When one impact of a neutral 25 eV Ar atom on Si(110) with one chemisorbed hydrogen atom on every atop site (0° incidence (along the normal), aimed 0.1 Å from the top Si atom, passing an H 1.2 Å above the top at 0.91 Å and an Si at the top at 0.10 Å, slab temperature 0 K, depths from the uppermost host atom, positive into the slab) is calculated with r2SCAN molecular dynamics (remark: one trajectory, not a mean), the distance from the impinging particle to its closest neighbor after 1.2 fs of simulation time is 2.97 angstrom, the distance from the impinging particle to its closest neighbor after 7.1 fs of simulation time is 2.38 angstrom, the distance from the impinging particle to its closest neighbor after 13.1 fs of simulation time is 1.96 angstrom, the distance from the impinging particle to its closest neighbor after 19.7 fs of simulation time is 2.09 angstrom, the distance from the impinging particle to its closest neighbor after 26.9 fs of simulation time is 1.59 angstrom and the distance from the impinging particle to its closest neighbor after 28.4 fs of simulation time is 1.56 angstrom.